Crystal & Space group & Case & Functional & Remark & Result \\
\hline
reaction Ru(chd)(CO)3* + O* → Ru(CO)3* + cyclo[CH(O)CH2CH2CHCHCH]* on Ru(10-15) precovered with 5.9 O per nm² & - & 1.69 nm² cell, chd: 1,3-cyclohexadiene & r2SCAN+rVV10//rev-vdW-DF2 & the same calculation in rev-vdW-DF2 missed its lab check on clean surfaces' barriers; the barrier may be far too high, as the path may not begin at the reactant's lowest pose; the layer rearranges into a higher form than its reference, and a lower one may exist; the search may have missed a lower arrangement of the layer; the clean surface was searched harder than the layer; only an estimate, as no saddle converged; it binds differently on the clean surface; the clean surface's cell may differ in width; the clean surface's value is doubtful & energy of the transition state less that on the clean surface, both relative to the gas 1.66 eV \\
indium gallium zinc oxide (InGaZnO₄) & P2/m, #10 & complex formed by a W-on-In substitution and a Sn-on-Ga substitution, with its cations ordered, on the In site with 6 O neighbours at a mean 2.19 Å, net spin 1 μB at charge +3 and 2 μB at charge +2 & r2SCAN & the same atoms are lower as another defect; the pair isn't bound at some charges; this method missed its lab check & transition level above valence band (+3/+2) 1.48 eV; transition level below conduction band (+3/+2) 0.31 eV \\
vanadium aluminium carbide (V₂AlC) & P6₃/mmc, #194 & vacancy-mediated migration of Pd, on Al's site, paired with a vacancy of Al & PBEsol on r2SCAN geometries & the same calculation in r2SCAN missed its lab check & activation energy of diffusion at a fixed vacancy concentration 1.02 eV \\
amorphous In-Zn oxide (In:Zn = 2:1) & - & In atom (bonded to 5 O; to 6 O without the defect; 2.41 Å from the defect) at an O vacancy holding one H (charge +1; as H on metal; the missing O was bonded to 3 In; nearest metals In at 2.0 Å, In at 2.3 Å, In at 2.4 Å, In at 3.1 Å and In at 3.2 Å) & HSE06 on r2SCAN geometries & such values missed their lab check, which had only other elements; a learned potential made the glass; the structure isn't a minimum in HSE06 & quadrupole coupling C_Q of ¹¹⁵In -331 MHz \\
SiH₄* + Br* → SiH₃* + HBr* on Si-terminated tetragonal WSi₂(112) at a precoverage of 6.4 Br/nm² & - & 1.24 nm² cell & r2SCAN+rVV10//rev-vdW-DF2 & the same calculation in rev-vdW-DF2 missed its lab check on clean surfaces' barriers; the layer has a lower arrangement that the search missed; the barrier may be too high, as the path starts above the reactants' lowest state; the surface itself rearranges; the layer rearranges into a higher form than its reference, and a lower one may exist & energy of the transition state less that on the clean surface, both relative to the gas 1.78 eV \\
monoclinic zirconium oxide & - & complex formed by a Ge-on-Zr substitution and a Ge-on-Zr substitution, charge -1, spin 1/2, about C1 symmetry, nucleus: Zr with 7 O at 2.05 to 2.27 Å, 3.64 Å from the atom with the most spin & HSE06 & this charge is never the stable one; the isotropic part is numerically unsure by about 3 MHz; the isotropic part lacks core polarization & principal ⁹¹Zr hyperfine value (smallest in size) -4.66 MHz; principal ⁹¹Zr hyperfine value (middle in size) -5.15 MHz; principal ⁹¹Zr hyperfine value (largest in size) -8.53 MHz \\
AlGa₇As₈ & F4̄3m, #216 & Pt-on-Ga substitution, an ordered alloy, on the 4a site with 4 As neighbours at a mean 2.46 Å & HSE06 & spin-orbit coupling matters here, and is left out; less sure for a partly filled d or f shell & transition level above valence band (+1/0) 0.32 eV; transition level below conduction band (+1/0) 1.16 eV; transition level above valence band (0/-1) 0.78 eV; transition level below conduction band (0/-1) 0.71 eV \\
Ir growth on Ir(100) by thermal ALD, half-cycle A: Ir(CH₂CHCH₂)₃, half-cycle B: O₂ & - & doses: 10 Pa for 2 s then 100 Pa for 10 s, with 5 s purges & a mean-field microkinetic model on r2SCAN+rVV10//rev-vdW-DF2 (worse than guessing on published processes) & this model missed its lab check; the model has no sink for the precursor's carbon, so any that stays limits growth & lowest temperature of the ALD window (scanned from 50 to 400 °C) 175 °C \\
h-boron nitride & - & vacant N site, net spin 1 μB at charge 0 and 0 μB at charge -1 & HISS + one-dimensional multiphonon theory with HSE06 coupling & such values missed their lab check badly, and real capture can be far faster & direct multiphonon capture cross-section at 300 K (electron capture at charge 0) 2.7e-16 cm² \\
In-Ga-Zn oxide (amorphous, 2:3:1 metal atomic ratio) & - & In atom (bonded to 6 O; 2.40 Å from the defect) at interstitial H (charge -1; as a hydroxyl; nearest metals Ga at 2.1 Å, Ga at 2.3 Å, In at 2.4 Å, Zn at 2.7 Å and Zn at 3.2 Å) & r2SCAN & not checked against measurements; a learned potential made the glass; the structure isn't a minimum in HSE06; metals trap two of the electrons, and in HSE06 such forms are almost never as stable as charge +1; without the cell's charged background, about 0.2 eV higher per unit of positive charge; with the core hole its sign may differ & initial-state In 1s binding-energy shift (relative to its element's mean in the defect-free film) -0.18 eV; initial-state In 1s binding-energy shift (relative to the same atom without the defect) 0.07 eV \\
bilayer of GaSe-type GaInSe2 (Se-Ga-In-Se from the bottom) on GaSe-type GaInSe2 (Se-In-Ga-Se from the bottom) in AbbA BccB stacking & - & sites lettered from the bottom, anions in capitals & optB86b-vdW & not checked against measurements; sensitive to the choice of valence shells & interlayer spacing between the facing atomic planes 3.128 Å \\
Nb,N-codoped polar orthorhombic ZrO₂ (Pca2₁) with Nb on 6.25% of cation sites and N on 3.12% of anion sites & - & stress-free, one quasi-random Zr30Nb2O62N2 cell, uniform polarization reversal with the polar and spacer layers swapping roles & r2SCAN & the same calculation in r2SCAN+rVV10 missed its lab check; another path to the same state is lower; real films switch at far lower fields & intrinsic coercive field from the path's steepest slope (forward) 10.9 MV/cm; intrinsic coercive field from the path's steepest slope (backward) 10.8 MV/cm \\
clean Ag(111) surface & - & C atom (in C2H5Zn; bonded to 2 H, C and Zn) of the adsorbed product of the step ZnEt2 → ZnEt* + Et*, coverage 0.87 per nm² & RPBE ΔSCF on r2SCAN+rVV10 geometries & not checked against measurements; the product may have lower forms & core-level C 1s binding-energy shift (relative to C bonded to 2 H, C and Zn in gaseous ZnEt2, after adding the adsorbate-free surface's work function) -1.83 eV \\
amorphous Ga-Zn oxide (Ga:Zn = 5:1) & - & O atom (bonded to 3 Ga at 1.82 to 2.19 Å), defect-free, quenched sample 6 & r2SCAN & such values missed their lab check; a learned potential made the glass & quadrupole coupling C_Q of ¹⁷O 3.94 MHz; field-gradient asymmetry η 0.35 \\
rhombohedral lanthanum aluminum oxide & R3̄c, #167 & Mo at an interstitial site & DD-RSH-CAM & a lower state may be missing; the guest may have taken a host atom's site; less sure for a partly filled d or f shell; r2SCAN misplaces the host's 4f levels; an unsure finite-size correction; the host's gap may be too wide; this method missed its lab check & transition level above valence band (+6/+5) 1.85 eV; transition level below conduction band (+6/+5) 4.57 eV \\
Rh & Fm-3m & kink in the B step (close-packed, with a triangular microfacet) on the (111) surface, unreconstructed, from the vicinal (17 19 9) surface with kinks 12.0 Å apart and terraces 7.7 Å wide, mean over the Rh atoms with 11 neighbours within 3.20 Å & PBEsol & - & outward displacement from the bulk site (normal to the vicinal surface) 0.03 Å; mean change in its bond lengths from the bulk -0.2 %; centre of its occupied d states (relative to the Fermi level) -2.94 eV \\
In-Ga-Zn oxide (amorphous, 1:3:2 metal atomic ratio) & - & O atom (neighbours Ga at 1.85 Å (which has 4 O), Zn at 1.93 Å (4 O), In at 2.12 Å (4 O); 2.63 Å from the defect) at an O vacancy (charge +2; the missing O was bonded to 2 Ga; nearest metals Ga at 1.6 Å, Ga at 2.7 Å, Zn at 2.8 Å, Ga at 3.1 Å and In at 3.5 Å) & r2SCAN with a full core hole & such values missed their lab check; a learned potential made the glass; includes a lasting rearrangement of the glass & shift of the onset of the O K-edge absorption (relative to the same atom without the defect) -0.09 eV; shift of the centroid of the O K-edge absorption (relative to the same atom without the defect) -0.13 eV \\
[FeCl₃(OH)(H₂O)]⁻ anion in water & - & trigonal bipyramidal, sextet & ωB97M-V/SMD//B3LYP-D4 with no outer waters & - & intrinsic atomic orbital charge on Fe 1.67 e; mean intrinsic atomic orbital charge per Cl ligand -0.69 e; intrinsic atomic orbital charge on the hydroxide ligand -0.63 e; intrinsic atomic orbital charge on the water ligand 0.05 e; intrinsic atomic orbital charge on the most positive H 0.418 e; spin population on Fe 4.16 \\
aqueous cleavage of the Si-Ge bond of Si(OH)2-Ge on an edge of a ten-atom cage cut from silicon and capped with H, as on a (100) face, with Si elsewhere (a cluster model of SiGe) by F⁻ & - & 3 further explicit waters, etchant at 1 mol/L, associative path & ωB97M-V/SMD//B3LYP-D4 & this method missed its lab check; ωB97M-V's barriers for Ge and SiGe are far above those from measured etch rates & Gibbs energy barrier at 25 °C (largest rise from the reactants or any minimum reached first) 34.1 kJ/mol; log10 of the Eyring rate per bond in s⁻¹ (25 °C, 1 mol/L of etchant) 6.8; log10 of the second-order Eyring rate constant per bond in L mol⁻¹ s⁻¹ (25 °C, dilute limit) 6.8 \\
carbon interstitial near the interface of nitrided SiO₂ on polar 4H-SiC surfaces & - & 0.6 Å into the amorphous SiO2 from interface 2, the C face, (000-1), of 4H-SiC against nitrided SiO2, bonded to 1 C + 3 Si at charge +2, bonded to 1 C + 2 Si at charge -4 & r2SCAN & one site in one model; includes a wider rearrangement of the stack; the defect moves or rebonds away from this site; its depth differs with its charge; the same calculation in HSE06 missed its lab check & effective correlation energy U (charge 0) 2.71 eV \\
elementary step AlH₂Cl* → AlH₂* + Cl* on the Al/Cu-terminated η2-CuAl(001) surface, with cell axes ordered b < c < a & - & - & harmonic transition-state theory on RPBE//rev-vdW-DF2 & - & log10 of the forward rate constant in s⁻¹ (200 °C) 7.0; log10 of the forward rate constant in s⁻¹ (300 °C) 7.9; log10 of the forward rate constant in s⁻¹ (400 °C) 8.6; log10 of the backward rate constant in s⁻¹ (300 °C, per site at unit coverages) 8.9; log10 of the reaction probability per collision from the gas (300 °C) 0.0 \\
Al(CH3) adsorbed on Al-terminated γ-TiAl(110) precovered with 15.3 Al per nm² & - & 1.37 nm² cell & rev-vdW-DF2 & this method missed its lab check on clean surfaces & formation energy (against Al(s), CH4(g) and H2(g)) -0.22 eV; change in adsorption energy from the clean surface (positive if weaker) 0.06 eV \\
(100)-oriented Si slab with a 2×1 reconstruction and every dimer atom singly terminated by Br & - & one impact of a neutral 5 eV Cl atom, incident along the normal, aimed at a point 0.1 Å from the highest Si atom, on a line that passes 0.77 Å from Br 2.1 Å above the top and 0.10 Å from Si at the top, slab at 0 K, depths below the host's highest atom, negative above it & r2SCAN molecular dynamics & one trajectory, not a mean & kinetic energy of the projectile (at 1.3 fs) 5.29 eV; kinetic energy of the projectile (at 13 fs) 5.35 eV; kinetic energy of the projectile (at 24.7 fs) 5.35 eV; kinetic energy of the projectile (at 36.7 fs) 4.05 eV; kinetic energy of the projectile (at 45.6 fs) 1.42 eV; kinetic energy of the projectile (at 57.5 fs) 1.37 eV \\
the reaction Co(tmeda)(C2H5)Cl* + H* → Co(tmeda)Cl* + C2H6* on Co(0001) & - & tmeda: tetramethylethylenediamine & harmonic transition-state theory on rev-vdW-DF2 & this method missed its lab check on barriers; the barrier may be far too high, as the path may not begin at the reactant's lowest pose; further bonds break past the saddle & log10 of the forward rate constant in s⁻¹ (200 °C, per site at unit coverages) -1.0; log10 of the forward rate constant in s⁻¹ (300 °C, per site at unit coverages) 1.3; log10 of the forward rate constant in s⁻¹ (400 °C, per site at unit coverages) 2.9 \\
gaseous Bi(vinyl) & - & name: vinylbismuth & G0W0@ωB97X-D3(BJ)//ωB97X-D3(BJ) & not checked against measurements & binding energy of occupied level 1 (counted from the highest, with levels of like energy grouped) 7.8 eV; binding energy of occupied level 2 (counted from the highest, with levels of like energy grouped) 8.1 eV; binding energy of occupied level 3 (counted from the highest, with levels of like energy grouped) 9.9 eV; binding energy of occupied level 4 (counted from the highest, with levels of like energy grouped) 10.2 eV; binding energy of occupied level 5 (counted from the highest, with levels of like energy grouped) 10.6 eV; binding energy of occupied level 6 (counted from the highest, with levels of like energy grouped) 13.9 eV \\
aqueous scission of the aluminum–nitrogen bond in Al(NH₂)₂(NH₃)-NHAl(NH₂)₂(NH₃) (a molecular model for AlN) by HF in the presence of H₃O⁺ & - & 3 further explicit waters, etchant at 1 mol/L, its parts already together, a path on which the metal first binds the new group & r2SCAN-D4/SMD//B3LYP-D4 & this method missed its lab check; the metal has fewer neighbors than in many solids, so may react far more easily than its film; the metal may hold too few waters; ωB97M-V's barriers on metals are below measured ones; forms with a further bridge, which can be much lower, were left out & Gibbs energy barrier at 25 °C (largest rise from the reactants or any minimum reached first) 70.3 kJ/mol; log10 of the Eyring rate per bond in s⁻¹ (25 °C, 1 mol/L of preassociated etchant) 0.5 \\
(0001) face of hexagonal-phase La₂O₃ after hydroxylation, with OH at an areal density of 10.0 nm⁻² & - & N atom (in C7H12HfNO; bonded to 2 C and Hf, and to La of the surface) of the adsorbed product of the step O-Hf(C5H5)(NMe2)2* + H2O → O-Hf(C5H5)(NMe2)(OH)* + HNMe2 (earlier: HfCp(NMe2)3 binds at O-H and loses NMe2 as HNMe2), coverage 0.83 per nm² & r2SCAN ΔSCF on r2SCAN+rVV10 geometries & not checked against measurements; one of several forms of this termination; the surface is metastable, as it has a lower form; the product may have lower forms & initial-state part of the N 1s shift (relative to N bonded to 2 C and Hf in gaseous HfCp(NMe2)3, a mean over 3 such atoms) -0.75 eV \\
dissociation of adsorbed Mo(CO)₆ into adsorbed Mo(CO)₅ and CO on the Si-terminated (112) surface of tetragonal MoSi₂ carrying 4.8 H atoms per nm² & - & 1.65 nm² cell & RPBE//rev-vdW-DF2 & any barrier to entering the layer is left out & energy of the transition state relative to the gas-phase reactant 1.83 eV \\
scandium trialuminide (Al₃Sc) & Pm3̄m, #221 & Ru on Sc's site at the antiphase boundary on (111), with a shift of 1/2[1-10], relative to its site in the bulk & RPBE on rescaled r2SCAN geometries (VASP) & not checked against measurements; the reference site may not be converged; a lower structure may be missing & site energy (1.2 Å from the fault's middle, beside 11 Al and 1 Sc) -0.808 eV; site energy (3.5 Å from the fault's middle, beside 12 Al) -0.124 eV \\
gaseous Nb(O)Me & - & name: methyloxoniobium & G0W0@ωB97X-D3(BJ)//ωB97X-D3(BJ) & not checked against measurements & binding energy of occupied level 7 (counted from the highest, with levels of like energy grouped) 13.8 eV; binding energy of occupied level 8 (counted from the highest, with levels of like energy grouped) 21.5 eV; binding energy of occupied level 9 (counted from the highest, with levels of like energy grouped) 26.7 eV \\
otherwise H-covered Si0.25Ge0.75(001)-2×1, strained to the lattice of Si (−3.0%) & - & reaction Ge2H6(g) → GeH3* + GeH3* (dissociative adsorption) at the two atoms of one dimer (bare Si and bare Si), 2.36 nm² cell & rev-vdW-DF2//r2SCAN+rVV10 & not checked against measurements; one random arrangement of the alloy & adsorption energy before reaction (negative if bound) -0.50 eV; reaction energy (from the separated reactants to the product) -2.34 eV \\
reaction Co(tmeda)Cl2* → Co(CH3N(CH2)CH2CH2N(CH3)CH3)Cl2* + H* on Co/Si-terminated CoSi(100) precovered with 2.6 N(CH3)2 per nm² & - & 1.56 nm² cell, tmeda: tetramethylethylenediamine & rev-vdW-DF2 & this method missed its lab check on clean surfaces' barriers; the barrier may be far too high, as the path may not begin at the reactant's lowest pose; any barrier to entering the layer is left out & energy of the transition state relative to the gas-phase reactant -0.65 eV \\